[LAK on r2SCAN geometries] amorphous InGaZnO₄ cooled from the melt at 3 K/ps, O atom (bonded to 1 In and 2 Ga; 3.23 Å from the defect) at an O vacancy holding one H (charge +1; as H on metal; the missing O was bonded to 2 In and 1 Zn; nearest metals Zn at 1.8 Å, In at 2.1 Å, In at 2.1 Å, Ga at 3.3 Å and Zn at 3.5 Å) (remark: such values missed their lab check; a learned potential made the glass): NQCC C_Q for ¹⁷O = 4.64 MHz